DFT results

* gaseous OsOCl4, name: tetrachlorooxoosmium: ωB97M-V without VV10//ωB97X-D3(BJ) (remark: not checked against measurements) mean static electronic polarizability 15.2 Å³
* gaseous Zr(NMe2)(OH), name: (dimethylamido)(hydroxo)zirconium: ωB97M-V without VV10//ωB97X-D3(BJ) (remark: not checked against measurements; a ground state's spin is unsure; spin-contaminated) mean static electronic polarizability 18.0 Å³
* gaseous AlMe2(OCH2CF3), name: dimethyl(2,2,2-trifluoroethoxo)aluminium: ωB97M-V without VV10//ωB97X-D3(BJ) (remark: not checked against measurements) mean static electronic polarizability 12.1 Å³
* gaseous GeI, name: iodogermylidyne radical: ωB97M-V without VV10//ωB97X-D3(BJ) (remark: not checked against measurements) mean static electronic polarizability 10.9 Å³
* gaseous InI2, name: indium diiodide: ωB97M-V without VV10//ωB97X-D3(BJ) (remark: not checked against measurements) mean static electronic polarizability 17.9 Å³
* gaseous SiF3(Me-amd), name: (N,N'-dimethylacetamidinato)trifluorosilane: ωB97M-V without VV10//ωB97X-D3(BJ) (remark: not checked against measurements) mean static electronic polarizability 12.9 Å³
* gaseous Hf(SiH3)(OMe)3, name: trimethoxo(silyl)hafnium: ωB97M-V without VV10//ωB97X-D3(BJ) (remark: not checked against measurements) mean static electronic polarizability 19.4 Å³
* gaseous Ti(OiPr)4, name: tetraisopropoxotitanium (TTIP): ωB97M-V without VV10//ωB97X-D3(BJ) (remark: not checked against measurements) mean static electronic polarizability 30.3 Å³
* gaseous FeCpH, name: (cyclopentadienyl)hydridoiron: ωB97M-V without VV10//ωB97X-D3(BJ) (remark: not checked against measurements) mean static electronic polarizability 12.0 Å³
* gaseous TaF4(OtBu), name: (tert-butoxo)tetrafluorotantalum: ωB97M-V without VV10//ωB97X-D3(BJ) (remark: not checked against measurements) mean static electronic polarizability 13.9 Å³
* gaseous AlMe2(OH2), name: aquadimethylaluminium: ωB97M-V without VV10//ωB97X-D3(BJ) (remark: not checked against measurements) mean static electronic polarizability 13.6 Å³
* gaseous GaI2, name: gallium diiodide: ωB97M-V without VV10//ωB97X-D3(BJ) (remark: not checked against measurements) mean static electronic polarizability 16.3 Å³
* gaseous OPh, name: phenoxyl radical: ωB97M-V without VV10//ωB97X-D3(BJ) (remark: not checked against measurements) mean static electronic polarizability 11.1 Å³
* gaseous Sn(OH)2, name: dihydroxotin: ωB97M-V without VV10//ωB97X-D3(BJ) (remark: not checked against measurements) mean static electronic polarizability 7.40 Å³
* gaseous BH3(PMe3), name: trihydrido(trimethylphosphine)boron: ωB97M-V without VV10//ωB97X-D3(BJ) (remark: not checked against measurements) mean static electronic polarizability 12.4 Å³
* gaseous Al(OEt)2, name: diethoxoaluminium: ωB97M-V without VV10//ωB97X-D3(BJ) (remark: not checked against measurements) mean static electronic polarizability 13.9 Å³
* gaseous RuHCl3, name: trichlorohydridoruthenium: ωB97M-V without VV10//ωB97X-D3(BJ) (remark: not checked against measurements; a ground state's spin is unsure) mean static electronic polarizability 12.8 Å³
* gaseous ScMe3, name: trimethylscandium: ωB97M-V without VV10//ωB97X-D3(BJ) (remark: not checked against measurements) mean static electronic polarizability 11.9 Å³
* gaseous AgO, name: silver monoxide: ωB97M-V without VV10//ωB97X-D3(BJ) (remark: not checked against measurements) mean static electronic polarizability 4.59 Å³
* gaseous IrBr(CO)3, name: bromotricarbonyliridium: ωB97M-V without VV10//ωB97X-D3(BJ) (remark: not checked against measurements) mean static electronic polarizability 15.7 Å³
* gaseous SiEt3, name: triethylsilicon: ωB97M-V without VV10//ωB97X-D3(BJ) (remark: not checked against measurements) mean static electronic polarizability 16.1 Å³
* gaseous Ge(O)Me, name: methyloxogermanium: ωB97M-V without VV10//ωB97X-D3(BJ) (remark: not checked against measurements) mean static electronic polarizability 7.63 Å³
* gaseous Ir(EtCp), name: (ethylcyclopentadienyl)iridium: ωB97M-V without VV10//ωB97X-D3(BJ) (remark: not checked against measurements) mean static electronic polarizability 19.2 Å³
* gaseous Fe(CO)4(NCMe), name: (acetonitrile)tetracarbonyliron: ωB97M-V without VV10//ωB97X-D3(BJ) (remark: not checked against measurements) mean static electronic polarizability 18.5 Å³